LAK on r²SCAN geometries run on a-In–Ga–Zn–O with cation ratio In:Ga:Zn = 1:3:2, Zn atom (neighbours O at 1.95, 1.97 and 2.01 Å; H at 1.72 Å; nearest metal Zn at 2.89 Å; 1.7 Å from the defect) at an O vacancy holding two H (charge 0; as two H on metals; the missing O was bonded to 1 Ga and 3 Zn; nearest metals Zn at 1.7 Å, Zn at 2.0 Å, Ga at 2.3 Å, Zn at 2.9 Å and Ga at 3.2 Å) (remark: such values missed their lab check; a learned potential made the glass) finished: C_Q(⁶⁷Zn) = -12.5 MHz, asymmetry ηQ of the quadrupole coupling tensor = 0.11
HSE06 on r²SCAN+rVV10 geometries run on La,P-codoped polar orthorhombic Hf₀.₅Zr₀.₅O₂ (Pca2₁) with 3.12% La and 3.12% P on the cation sites, no applied stress, one quasirandom Hf₁₅Zr₁₅LaPO₆₄ supercell, lowest-energy route found for polarity inversion of 32 f.u., path unconstrained finished: calculated energy band gap (at the transition state) = 5.40 eV
r²SCAN+rVV10 run on m-HfO₂(-111) surface with mixed hydroxylation, 2.3 bridging and 2.3 terminal OH per nm², reaction O-H* + CoCp(CO)2 → O-Co(CO)2* + CpH (first ligand exchange), 1.31 nm² slab cell finished: product-state bond length of the newly formed Co–O bond = 1.84 Å
r2SCAN meta-GGA run on an extra Ti atom in amorphous Al3O3N, charge +3, mean over cells (remark: not checked against measurements; a learned potential made the glass; a lower path may be missing; the glass settles at the lowest site, which raises the barrier) finished: overall barrier to travel 10 Å from the most stable position = 3.33 eV
HSE06 + transition-state theory with r²SCAN prefactors run on H_O (one H on an O site) in amorphous In-Ga-Zn oxide with In:Ga:Zn = 3:2:1, per-site values, averaged (remark: a learned potential made the glass; not checked against measurements; in r2SCAN it would probably ionise first at some sites) finished: log10(k/s⁻¹) for the lowest-barrier M–H → hydroxyl conversion at 100 °C, q = +1 = -1.9, log10(k/s⁻¹) for the lowest-barrier M–H → hydroxyl conversion at 250 °C, q = +1 = 2.4, log10(k/s⁻¹) for the lowest-barrier M–H → hydroxyl conversion at 400 °C, q = +1 = 4.8
r²SCAN on HSE06 geometries run on β-Ga₂O₃ in C2/m, monoclinic, substitutional aluminum on the gallium site paired with substitutional lithium on the gallium site (Al_Ga–Li_Ga), charge 0, spin 1, on the Ga site with 4 O at a mean 1.84 Å and the Ga site with 6 O at a mean 2.00 Å, about C1 symmetry, nucleus: O with 1 Ga at 1.90 Å, 1 Al at 1.94 Å and 1 Li at 1.98 Å, 3.06 Å from the atom with the most spin (remark: in a test radical the isotropic part was over 25% off the all-electron value) finished: isotropic ¹⁷O hyperfine constant A_iso = -49.3 MHz, ¹⁷O anisotropic HFCC A_aniso (A∥ = A_iso + 2A_aniso) = -56.8 MHz
DD-PBE0 on r²SCAN geometries run on Ga atom dissolved interstitially in amorphous Ga₂O₃, net charge +3, Fermi energy at midgap, cell average over ground-state sites (remark: not checked against measurements; a learned potential made the glass) finished: solution energy with a gas-phase Ga atom as reference = -6.49 eV
HSE06 (partly with r²SCAN force constants) + T-matrix and Boltzmann transport run on zinc blende SiC, substitutional chlorine on the carbon site (Cl_C), charge state +2, 1 unpaired electron, free-carrier scattering neglected, defect concentration 1 × 10²⁰ cm⁻³ (remark: the same calculation in r2SCAN missed its lab check on dopants that give free carriers; the defect's scattering is probably a little low; leaves out scattering by the defect's spin or reorientation; may not be converged in the phonon mesh; from a small supercell, whose images affect the defect strongly) finished: κL (300 K, defect IFC perturbation only) = 279 W/(m·K)
r²SCAN molecular dynamics run on HCl-modified (3.4 nm⁻²) reconstructed a-InGaZnO₄ surface with OH, recoil ejection of Cl from the surface, PKA: outermost Cl with 1 Cl–Zn bond to the surface, direction: outward normal, cell: 1.16 nm², temperature: 0 K (remark: not checked against measurements; the fragment may still share charge with the slab where its flight was stopped; a learned potential made the glass) finished: recoil energy at the ejection threshold = 5.56 eV, recoil-threshold to frozen-atom-removal energy ratio = 1.22
ωB97M-V/C-PCM//B3LYP-D4 with no outer waters run on [Ir(H₂O)₆]3+ + C₅H₇O₂- = [Ir(C₅H₇O₂)(H₂O)₄]2+ + 2 H₂O (aqueous), ligand, in any protonation state: acetylacetonate (remark: the same calculation in ωB97M-V/SMD missed its lab check) finished: binding constant expressed as log10 K at 25 °C = 39.0
r2SCAN meta-GGA run on indium gallium oxide (amorphous, 1 In per 1 Ga), Ga atom (bonded to 4 O; 3.64 Å from the defect) at an O vacancy holding two H (charge 0; as two H on metals; the missing O was bonded to 3 Ga; nearest metals Ga at 1.6 Å, Ga at 2.1 Å, Ga at 2.4 Å, In at 3.3 Å and Ga at 3.4 Å) (remark: such values missed their lab check; a learned potential made the glass; includes a lasting rearrangement of the glass) finished: C_Q (e²qQ/h) of ⁷¹Ga = 16.6 MHz, asymmetry ηQ of the quadrupole coupling tensor = 0.42
PBEsol ΔSCF on HSE06+D3(BJ) geometries run on HfO₂ (amorphous) on WS₂ (monolayer), S atom (bonded to 3 W at 2.36 to 2.37 Å; 3.2 Å from the defect's centre; 1.4 Å into the monolayer WS2 from the other interface) at an S vacancy (charge 0; 1.5 Å into the monolayer WS2 from the interface) in a stack (remark: atoms' shifts narrowly missed their lab check; one small model of the interface) finished: S 2p BE shift with respect to the mean line of pristine 1L WS₂ = -0.18 eV, initial-state part of the S 2p shift (relative to the mean line inside the monolayer WS2 without the defect) = -0.19 eV, final-state (screening) part of the S 2p shift (relative to the mean line inside the monolayer WS2 without the defect) = 0.01 eV
r²SCAN+rVV10 run on initially bare Mo(211), after adsorbing 4.1 N per nm², 0.97 nm² cell (remark: a rebuilt layer, which a real surface needn't reach; from a provisional projection; r2SCAN+rVV10's magnetism here may be an artefact) finished: initial-state average ICOHP of the back bonds to Mo left unbroken, for surface Mo that gains 1 added N neighbours = -2.24 eV, post-modification mean ICOHP of surviving Mo-Mo back bonds at surface Mo bonded to 1 added N = -1.99 eV
r²SCAN-D4//ωB97X-D3(BJ) run on gas-phase oxidative addition CuCp + SiH2Cl2 → Cu(SiH2Cl)CpCl (remark: the same calculation in ωB97M-V missed its lab check on activation energies) finished: singlet TS enthalpy relative to isolated reactants (T = 298 K) = -96.6 kJ/mol
HSE06 hybrid DFT run on wurtzite AlN in P6₃mc, hexagonal, substitutional tungsten on the aluminum site (W_Al), charge 0, spin 3/2, about Cs symmetry, nucleus: Al with 4 N at 1.86 to 1.90 Å, 3.31 Å from the atom with the most spin, mean of 2 alike (remark: the ground state is unsure) finished: ²⁷Al nuclear quadrupole coupling constant (NQCC) = 2.35 MHz, asymmetry of the EFG tensor = 0.60, N↑ − N↓ in the atom's Voronoi cell = 0.013 electrons, s contribution to the site's PAW-sphere spin magnetisation = 0.002 electrons, p contribution to the site's PAW-sphere spin magnetisation = 0.003 electrons, d-orbital spin population in the atom's PAW sphere = 0.003 electrons
PBE0-D3(BJ)/SMD//B3LYP-D4 run on cleavage of the Si–Br bond in the Si(SiH₃)₃–Br cluster model of halogen-etched silicon by OH⁻ in aqueous solution, microsolvated by 4 additional H2O, c(etchant) = 1 mol/L, direct path without an adduct (remark: this method missed its lab check) finished: free energy of the pre-reaction complex with respect to the isolated reactants at 25 °C = 33.6 kJ/mol, Gibbs free energy change from the separated reactants to the product complex at 25 °C = -83.3 kJ/mol